Simulation summary

Task: estimate the TASK on r2SCAN geometries result for rutile GeO2 (P42/mnm) doped with Ta on 2.08% of the Ge sites (7.5×10²⁰ cm⁻³) (periodic dopants in the neutral charge state, lattice vectors of the r2SCAN-relaxed undoped host, spin-orbit effects omitted) (remark: not checked against measurements).
Answer: average energy of the lowest majority-spin Ta d-like level in the conduction band referenced to the VBM 5.18 eV, bottom edge of the lowest Ta d level (majority spin) in the CB relative to the VBM 5.13 eV, majority-spin lowest Ta d band top in the conduction band, referenced to the valence band maximum 5.23 eV, occupation of the lowest majority-spin Ta d state in the CB 0.0 % and Ta-projected weight of the lowest spin-majority Ta d state in the conduction band 62 %